First-principles data

formula & space group & functional & formation enthalpy [eV atom⁻¹] & lab value \\
\hline
orthorhombic MnLuRbSe₃ & No. 63 & r²SCAN+rVV10 & -1.6 & - \\
hexagonal Fr₂Se₂ & No. 189 & r²SCAN+rVV10 & -1.1 & - \\
monoclinic MoVKO₆ & No. 8 & r²SCAN+rVV10 & -2.4 & - \\
monoclinic LaRb₂SbSe₄ & No. 8 & r²SCAN+rVV10 & -1.4 & - \\
orthorhombic LiClO₄ & No. 63 & r2SCAN meta-GGA & -0.6 & LiClO4 (Pnma): formation enthalpy -380 kJ/mol (single crystal) \\
orthorhombic AlRu₂GdC & No. 63 & r2SCAN meta-GGA & -0.5 & - \\
rhombohedral Sn₈Si₁₇O₃₂S₁₈ & No. 166 & r²SCAN+rVV10 & -2.1 & - \\
BaAgTeF & P4/nmm & r²SCAN+rVV10 & -2.2 & - \\